First-principles data

Task: estimate the r2SCAN result for the defect pair of copper and off-center fluorine, each replacing one molybdenum atom, in Mo (space group Im-3m) (supercell with 108 lattice sites).
Answer: Cu–F separation in the most stable configuration found 2.58 Å